First-principles data

Zn2InGa9 [P6/mmm, no. 191] was studied in r²SCAN, where its density of states at the Fermi level equals 0.35 per eV per atom.
Within r²SCAN, YCu2Zn10 [Fmmm] is found to have a colour parameter L* of 83, a CIELAB a* (+ red, − green) of 2, a yellowness (b*) of 0.00 and a CIE 1976 a,b chroma of 2.
Within r²SCAN, the 119Sn Mössbauer spectrum of Ti6CoSn2 [P-62m] is found to have a Sn Mössbauer shift δ (w.r.t. CaSnO3 or SnO2) of 1.73 mm/s, a ΔEQ(Sn) of -1.53 mm/s, a Vzz(Sn) of 18.5 ×10²¹ V/m² and a Sn-site field-gradient asymmetry parameter of 0.02.
Zr7Bi2 [P-62m, no. 189] was studied in r²SCAN, where its interband imaginary permittivity ε″ at 0.5 eV equals 71, its interband imaginary permittivity ε″ at 0.75 eV equals 55, its interband imaginary permittivity ε″ at 1 eV equals 44, its interband imaginary permittivity ε″ at 1.25 eV equals 34, its interband imaginary permittivity ε″ at 1.5 eV equals 30 and its interband imaginary permittivity ε″ at 2 eV equals 23.
RuAsO4 [I41md, no. 109] was studied in r²SCAN, where its density of states at the Fermi level equals 0.088 per eV per atom.
Within r²SCAN, Y2CoGe3 [Cm, no. 8] is found to have a colour parameter L* of 77, a CIELAB a* (+ red, − green) of 0.00, a yellowness (b*) of 3 and a CIE 1976 a,b chroma of 3.
RbPbTbBr6 [P-31c, no. 163] was studied in r²SCAN+rVV10, where its conduction-band effective mass equals 5.20 m_e.
SrPt3Al5 [Cmcm, no. 63] was studied in r²SCAN, where its D(EF) with spin-orbit interaction equals 0.36 per eV per atom.
LaTaSi3 [P63/mmc, no. 194] was studied in r²SCAN, where its Ta NQCC (absolute value) equals 1352 MHz, its highest pure quadrupole resonance frequency of tantalum equals 290 MHz, its Vzz(Si) equals 1.65 ×10²¹ V/m² and its Si-site field-gradient asymmetry parameter equals 0.65.
Sr5Au2Zn [I4/mcm, no. 140] was studied in r²SCAN, where its D(EF) with spin-orbit interaction equals 0.55 per eV per atom.
Within r²SCAN, AgGaSn2 [P4/mmm, no. 123] is found to have an average QTAIM atomic volume of Ag of 20.2 Å³, an average QTAIM atomic volume of Ga of 20.3 Å³ and an average QTAIM atomic volume of Sn of 24.4 Å³.
AgMn2Br6 [P-31m] was studied in HSE06, where its calculated band-gap energy equals 0.00 eV.